Task: estimate the r2SCANh result for triclinic ordered ScIn0.5Ga0.5Al2O6 [P1, No. 1] (remark: doubtful: it includes the strain energy of another functional's geometry).
Answer: formation energy referenced to the Cm phases of ScGaAl2O6 and ScInAl2O6 0.993 meV/atom